Formula & Symmetry & System & Theory & Remark & Result \\
\hline
B1 P1 & F-43m, cubic & (1 1 1) facet, 18.3 Å slab, cut between atomic planes 1.96 Å apart, with B outermost on one side and P on the other, reconstructed in a cell of 3.21 × 5.55 Å, on the side cut with B outermost, for the outermost P atom & r2SCAN & may depend on the slab's thickness & partial charge from Bader analysis -0.61 e; shortest phosphorus-boron distance 1.881 Å \\
Li1 Nb1 O3 & R3c, rhombohedral & (10-11) facet, stepped LiNbO3-type slab (16.9 Å thick, 5.50 × 9.11 Å cell, 94° between cell vectors), one of its two surfaces, Nb at 1.35 Å depth below the top atom & r2SCAN & may depend on the slab's thickness; the slab may have begun to change phase, so it may depend on the thickness & partial charge from Bader analysis 2.73 e; shortest niobium-oxygen distance 1.703 Å \\
Hf1 S2 & P-3m1, trigonal & (10-10) facet, 1T polytype, 15.7 Å slab, with a stepped cut in a cell of 3.63 × 11.75 Å, for the outermost S atom & r2SCAN+rVV10 & may depend on the slab's thickness & partial charge from Bader analysis -0.99 e; shortest sulfur-hafnium distance 2.406 Å \\
MoP & P-6m2 & (0001) surface, WC-type structure, 15.9 Å slab, cut between atomic planes 1.59 Å apart, with P outermost on one side and Mo on the other, reconstructed in a cell of 6.47 × 6.47 Å at 60°, on the side cut with P outermost, for the outermost P atom & r2SCAN & - & partial charge from Bader analysis -0.39 e; shortest phosphorus-molybdenum distance 2.435 Å \\
ZnO & P63mc & (0001) surface, wurtzite structure, 20.9 Å slab, with a stepped cut in a cell of 6.48 × 6.48 Å at 60°, on one of the slab's two faces, for the Zn atom 1.65 Å below the outermost atom & r2SCAN & may depend on the slab's thickness & partial charge from Bader analysis 1.23 e; shortest zinc-oxygen distance 1.878 Å \\
Ti2N & P42/mnm & (100) surface, anti-rutile-type structure, 19.7 Å slab, with a stepped cut in a cell of 3.02 × 9.87 Å, on one of the slab's two faces, for the outermost Ti atom & r2SCAN & r2SCAN probably overstates the clean faces' magnetism & Bader charge (lower of 2 distinct values) 0.27 e; Bader charge (higher of 2 distinct values) 0.73 e; nearest-neighbor Ti–N distance (smaller of 2 distinct values) 2.003 Å; minimum Ti–N separation (largest of its 2 different values) 2.026 Å; minimum of the 2 distinct atomic moments 0.41 μ_B; higher of the 2 distinct atomic magnetic moments 0.62 μ_B \\